Simulation summary

HSEsol run on HgGaSbTe (R3m) finished: formation energy = -0.24 eV/atom
r2SCAN meta-GGA run on Y₄TaN₅ (I4) finished: resistivity at 300 K of a square wire 8 nm wide in r2SCAN = 39.8 μΩ cm
r2SCAN meta-GGA run on Au₄SnO₄ (P4₂/n) finished: volume = 17.1 Å³/atom
phonons at Γ and the response to a field (r2SCAN) run on LiSiS₂ (P2/m) finished: static permittivity, as AMSET was given it = 10.2, polar phonon's effective energy = 43 meV
HSE06+D3 run on Bi4Te5S (R-3m) finished: volume = 30.9 Å³/atom
r2SCAN meta-GGA run on GeO (P212121) finished: calculated least direct gap = 1.23 eV
AMSET (on r2SCAN's bands) run on Cu₂ZnSiTe₄ (I-4), wavelength: 630, thickness: 500, diameter: 5, bias: 0, gap: HSE06, bands: semilocal finished: mobility of electrons in the photodiode = 509.8 cm²/(V s), mobility of holes in the photodiode = 298.0 cm²/(V s)
r2SCAN meta-GGA run on Fe₁₃Ge₃ (Pm-3m) finished: formation energy = -0.03 eV/atom